According to r2SCAN, Ru (ruthenium metal) [Fmm2] has an imaginary dielectric function ε2 (interband only) at 0.5 eV of 68, an imaginary dielectric function ε2 (interband only) at 0.75 eV of 55, an imaginary dielectric function ε2 (interband only) at 1 eV of 64, an imaginary dielectric function ε2 (interband only) at 1.25 eV of 67, an imaginary dielectric function ε2 (interband only) at 1.5 eV of 62 and an imaginary dielectric function ε2 (interband only) at 2 eV of 62.
According to r2SCAN, Co2Ni2Ga [R-3m] has an imaginary dielectric function ε2 (interband only) at 0.5 eV of 61, an imaginary dielectric function ε2 (interband only) at 0.75 eV of 58, an imaginary dielectric function ε2 (interband only) at 1 eV of 55, an imaginary dielectric function ε2 (interband only) at 1.25 eV of 46, an imaginary dielectric function ε2 (interband only) at 1.5 eV of 31 and an imaginary dielectric function ε2 (interband only) at 2 eV of 19.
At the r2SCAN+rVV10 level, La4Bi2PSe [P2/m] shows an imaginary dielectric function ε2 (interband only) at 3 eV of 9.9 and an imaginary dielectric function ε2 (interband only) at 5 eV of 8.5.
At the r2SCAN level, Ca2Ag [C2/m] shows an imaginary dielectric function ε2 (interband only) at 3 eV of 2.1 and an imaginary dielectric function ε2 (interband only) at 5 eV of 2.6.
At the r2SCAN level, MnRhGe [P63/mmc] shows an imaginary dielectric function ε2 (interband only) at 3 eV of 10 and an imaginary dielectric function ε2 (interband only) at 5 eV of 9.0.
At the r2SCAN level, CaAg3Zn2 [P63/mmc] shows an imaginary dielectric function ε2 (interband only) at 3 eV of 3.0 and an imaginary dielectric function ε2 (interband only) at 5 eV of 3.3.
According to r2SCAN, Li7Sn2 [Cmmm] has an imaginary dielectric function ε2 (interband only) at 3 eV of 12 and an imaginary dielectric function ε2 (interband only) at 5 eV of 4.8.
According to r2SCAN, ZrAg2Zn3 [P4/mmm] has an imaginary dielectric function ε2 (interband only) at 0.5 eV of 77, an imaginary dielectric function ε2 (interband only) at 0.75 eV of 63, an imaginary dielectric function ε2 (interband only) at 1 eV of 54, an imaginary dielectric function ε2 (interband only) at 1.25 eV of 34, an imaginary dielectric function ε2 (interband only) at 1.5 eV of 20 and an imaginary dielectric function ε2 (interband only) at 2 eV of 9.5.
According to r2SCAN, Sr2MgPtO6 [R-3] has an imaginary dielectric function ε2 (interband only) at 0.5 eV of 5.9, an imaginary dielectric function ε2 (interband only) at 0.75 eV of 3.3, an imaginary dielectric function ε2 (interband only) at 1 eV of 6.3, an imaginary dielectric function ε2 (interband only) at 1.25 eV of 6.5, an imaginary dielectric function ε2 (interband only) at 1.5 eV of 4.3 and an imaginary dielectric function ε2 (interband only) at 2 eV of 1.5.
According to r2SCAN+rVV10, TaIrTe4 (tantalum iridium telluride) [Cm] has an imaginary dielectric function ε2 (interband only) at 0.5 eV of 11, an imaginary dielectric function ε2 (interband only) at 0.75 eV of 12, an imaginary dielectric function ε2 (interband only) at 1 eV of 6.8, an imaginary dielectric function ε2 (interband only) at 1.25 eV of 7.6, an imaginary dielectric function ε2 (interband only) at 1.5 eV of 8.7 and an imaginary dielectric function ε2 (interband only) at 2 eV of 13.
According to r2SCAN, V4SiC3 [P63/mmc] has an imaginary dielectric function ε2 (interband only) at 3 eV of 16 and an imaginary dielectric function ε2 (interband only) at 5 eV of 13.
According to r2SCAN, MgMoB4 [P6/mmm] has an imaginary dielectric function ε2 (interband only) at 0.5 eV of 29, an imaginary dielectric function ε2 (interband only) at 0.75 eV of 41, an imaginary dielectric function ε2 (interband only) at 1 eV of 42, an imaginary dielectric function ε2 (interband only) at 1.25 eV of 34, an imaginary dielectric function ε2 (interband only) at 1.5 eV of 24 and an imaginary dielectric function ε2 (interband only) at 2 eV of 14.
According to r2SCAN, Y2AuO2 [I4/mmm] has an imaginary dielectric function ε2 (interband only) at 0.5 eV of 11, an imaginary dielectric function ε2 (interband only) at 0.75 eV of 4.3, an imaginary dielectric function ε2 (interband only) at 1 eV of 1.4, an imaginary dielectric function ε2 (interband only) at 1.25 eV of 0.75, an imaginary dielectric function ε2 (interband only) at 1.5 eV of 1.1 and an imaginary dielectric function ε2 (interband only) at 2 eV of 1.0.
At the r2SCAN level, YCoAl3 [Pnma] shows an imaginary dielectric function ε2 (interband only) at 3 eV of 15 and an imaginary dielectric function ε2 (interband only) at 5 eV of 9.4.
According to r2SCAN, Mg2RhPt [P4/mmm] has an imaginary dielectric function ε2 (interband only) at 3 eV of 9.3 and an imaginary dielectric function ε2 (interband only) at 5 eV of 5.2.
According to r2SCAN, CaRhPdP2 [I-4m2] has an imaginary dielectric function ε2 (interband only) at 3 eV of 9.8 and an imaginary dielectric function ε2 (interband only) at 5 eV of 6.1.
According to r2SCAN+rVV10, BaZnInBi2 [C2/m] has an imaginary dielectric function ε2 (interband only) at 0.5 eV of 12, an imaginary dielectric function ε2 (interband only) at 0.75 eV of 21, an imaginary dielectric function ε2 (interband only) at 1 eV of 26, an imaginary dielectric function ε2 (interband only) at 1.25 eV of 22, an imaginary dielectric function ε2 (interband only) at 1.5 eV of 21 and an imaginary dielectric function ε2 (interband only) at 2 eV of 18.
According to r2SCAN, La5Pb3P [P63/mcm] has an imaginary dielectric function ε2 (interband only) at 3 eV of 12 and an imaginary dielectric function ε2 (interband only) at 5 eV of 8.4.
At the r2SCAN level, MgNi6ZnN2 [Fm-3m] shows an imaginary dielectric function ε2 (interband only) at 0.5 eV of 60, an imaginary dielectric function ε2 (interband only) at 0.75 eV of 17, an imaginary dielectric function ε2 (interband only) at 1 eV of 13, an imaginary dielectric function ε2 (interband only) at 1.25 eV of 11, an imaginary dielectric function ε2 (interband only) at 1.5 eV of 12 and an imaginary dielectric function ε2 (interband only) at 2 eV of 10.
At the r2SCAN level, Y2PdSi3 [Fmmm] shows an imaginary dielectric function ε2 (interband only) at 3 eV of 15 and an imaginary dielectric function ε2 (interband only) at 5 eV of 7.8.
According to r2SCAN, Ca2Ag5Zn4 [Immm] has an imaginary dielectric function ε2 (interband only) at 0.5 eV of 80, an imaginary dielectric function ε2 (interband only) at 0.75 eV of 50, an imaginary dielectric function ε2 (interband only) at 1 eV of 36, an imaginary dielectric function ε2 (interband only) at 1.25 eV of 28, an imaginary dielectric function ε2 (interband only) at 1.5 eV of 18 and an imaginary dielectric function ε2 (interband only) at 2 eV of 11.
At the r2SCAN level, BiScTaO6 [P42nm] shows an imaginary dielectric function ε2 (interband only) at 0.5 eV of 9.7, an imaginary dielectric function ε2 (interband only) at 0.75 eV of 2.4, an imaginary dielectric function ε2 (interband only) at 1 eV of 0.02, an imaginary dielectric function ε2 (interband only) at 1.25 eV of 0.09, an imaginary dielectric function ε2 (interband only) at 1.5 eV of 0.42 and an imaginary dielectric function ε2 (interband only) at 2 eV of 3.4.
According to r2SCAN, La2Ni3As4 [P-4m2] has an imaginary dielectric function ε2 (interband only) at 3 eV of 11 and an imaginary dielectric function ε2 (interband only) at 5 eV of 11.
According to r2SCAN, ScTiNiIr [F-43m] has an imaginary dielectric function ε2 (interband only) at 0.5 eV of 87, an imaginary dielectric function ε2 (interband only) at 0.75 eV of 61, an imaginary dielectric function ε2 (interband only) at 1 eV of 49, an imaginary dielectric function ε2 (interband only) at 1.25 eV of 29, an imaginary dielectric function ε2 (interband only) at 1.5 eV of 19 and an imaginary dielectric function ε2 (interband only) at 2 eV of 14.